Computed values

| formula | symmetry | functional | remark | mixing energy relative to RhTeS2 and IrTeS2 in the R-3m structure [meV atom⁻¹] |
|---|---|---|---|---|
| Ir2RhTe3S6 | C2/m | r2SCAN | doubtful: the cell and its end members may not have kept one structure | -0.122 |